Calculated properties

Crystal	System	Functional	Remark	Result
atomic N adsorbed on fluorinated bixbyite Y2O3(111), with 3.1 bridging F per nm²	adsorbate loading of 0.52 per nm²	r2SCAN+rVV10	a bond of the surface opens	Q_Bader(adsorbate), net -0.71 e; VL shift upon adsorption 0.12 eV; absolute net spin population of the adsorbate from Hirshfeld analysis 0.54 μB
pyridine adsorbed on bare Cu2O(111)	0.81 intact molecules per nm²	r2SCAN+rVV10	-	Q_Bader(adsorbate), net 0.10 e; VL shift upon adsorption -1.27 eV
BuNH2 adsorbed on TiN(111), with a full layer of NH in the places of the next N	coverage 1.08 per nm², intact	r2SCAN+rVV10	an idealized termination	Q_Bader(adsorbate), net -0.01 e; adsorbate-induced work function change 0.05 eV
Ir(CH3C(O)CHC(CH2)O)(acac)2 adsorbed on Si-terminated IrSi(011) (axes b < a < c)	acac: acetylacetonate	rev-vdW-DF2	-	adsorbate net charge from Bader charge analysis -2.95 e; Δφ on adsorption at 1.57 nm² per adsorbate -1.09 eV; highest-frequency harmonic mode of the adsorbate 3102 1/cm
Al(CH₃)₂Cl₂ adsorbed on the Al/Ir-terminated IrAl(110) surface	-	rev-vdW-DF2	some starts fell apart, so it may be short-lived	adsorbate net charge from Bader charge analysis -0.24 e; Δφ on adsorption at 1.02 nm² per adsorbate -0.29 eV; highest-frequency harmonic mode of the adsorbate 3018 1/cm
RuO₄ adsorption on hydroxylated hexagonal La₂O₃(0001), OH coverage 10.0 nm⁻²	0.83 intact molecules per nm²	r2SCAN+rVV10	one of several forms of this termination; the surface is metastable, as it has a lower form	Q_Bader(adsorbate), net -0.92 e; VL shift upon adsorption 1.04 eV; absolute net spin population of the adsorbate from Hirshfeld analysis 0.98 μB
cyclo-C(C)CCHCHCH adsorbed on Ir(211)	-	rev-vdW-DF2	-	adsorbate net charge from Bader charge analysis -0.52 e; Δφ on adsorption at 1.09 nm² per adsorbate -0.88 eV; highest-frequency harmonic mode of the adsorbate 3152 1/cm
aniline adsorbed on α-cristobalite SiO2(101) with 4.9 Si-CH3 per nm²	coverage 0.61 per nm², intact	r2SCAN+rVV10	-	Q_Bader(adsorbate), net 0.00 e; VL shift upon adsorption 0.28 eV
GaMe3 adsorbed on fluorinated rutile TiO2(110), with 5.2 terminal F and 5.2 bridging F per nm²	0.87 intact molecules per nm²	r2SCAN+rVV10	the gap nearly closes, so it's sensitive to the cell and method; the surface is metastable, as it has a lower form; at best metastable, as a reacted form is lower in r2SCAN+rVV10	Q_Bader(adsorbate), net 0.18 e; VL shift upon adsorption -0.51 eV
Al(CH3CH(CH2)CH3)I adsorbed on Al-terminated γ-TiAl(110)	-	rev-vdW-DF2	some starts fell apart, so it may be short-lived	adsorbate net charge from Bader charge analysis -0.58 e; Δφ on adsorption at 1.37 nm² per adsorbate 0.15 eV; highest-frequency harmonic mode of the adsorbate 2992 1/cm
H₂O precursor or reactant on an unpassivated β-Mo₂N(001) surface	0.69 intact molecules per nm²	r2SCAN+rVV10	the surface is metastable, as it has a lower form	Q_Bader(adsorbate), net 0.01 e; adsorbate-induced work function change -0.29 eV
SiBrI₂ on the Si-terminated (021) facet of TiSi₂ in the C49 structure (axis convention a < c < b)	-	rev-vdW-DF2	the surface itself rearranges; an adsorbate has partly split; some starts fell apart, so it may be short-lived	adsorbate net charge from Bader charge analysis -0.77 e; Δφ on adsorption at 1.36 nm² per adsorbate -0.29 eV; highest-frequency harmonic mode of the adsorbate 403 1/cm
Hf(MeCp)2Me(OMe) adsorbed on bare RuO2(110)	0.85 intact molecules per nm²	r2SCAN+rVV10	partly dissociated, with a bond stretched by over 18%; the slab's magnetism is unchecked; the slab's magnetism is probably much exaggerated; at best metastable, as a reacted form is lower in r2SCAN+rVV10; a bond of the surface opens	Q_Bader(adsorbate), net 1.40 e; adsorbate-induced work function change -2.36 eV; absolute net spin population of the adsorbate from Hirshfeld analysis 0.01 μB
CHCHCHCHCHCH adsorbed on Cu(111)	-	rev-vdW-DF2	-	adsorbate net charge from Bader charge analysis -0.92 e; Δφ on adsorption at 0.9 nm² per adsorbate -0.90 eV; highest-frequency harmonic mode of the adsorbate 3020 1/cm
AlH(CH₃)₂F adsorbed on F-precovered (13.0 nm⁻²) Al-terminated RuAl(100)	slab cell with a surface area of 1.07 nm²	rev-vdW-DF2	the surface itself rearranges; the layer rearranges into a higher form than its reference, and a lower one may exist	adsorbate net charge from Bader charge analysis -0.81 e; change in work function due to adsorption -0.95 eV; highest-frequency harmonic mode of the adsorbate 3026 1/cm
Mo(110) with adsorbed Mo(C₂H₄)I₃	-	rev-vdW-DF2	some starts fell apart, so it may be short-lived	adsorbate net charge from Bader charge analysis -1.62 e; Δφ on adsorption at 1.12 nm² per adsorbate -0.88 eV; highest-frequency harmonic mode of the adsorbate 2980 1/cm